First-principles data

amorphous InGaZnO4 of low density (4.75 g/cm³), Ga atom (bonded to 5 O; 3.29 Å from the defect) at interstitial H (charge +1; as a hydroxyl; nearest metals Zn at 2.6 Å, In at 2.6 Å, In at 2.7 Å, Ga at 3.3 Å and Ga at 3.6 Å) by DFT (r2SCAN) (remark: such values missed their lab check; a learned potential made the glass; includes a lasting rearrangement of the glass) → NQCC C_Q for Ga-71 16.5 MHz, EFG asymmetry parameter η 0.51
beta-Si₃N₄ (space group P6₃/m, No. 176), interstitial Pt, ground-state configuration in each charge state by DFT (r2SCAN) (remark: not checked against measurements) → (1+/0) donor level above the valence band 1.22 eV, dε(+1/0)/dP, referenced to the VBM -1 meV/GPa, pressure coefficient of E_C − ε(+1/0) 15 meV/GPa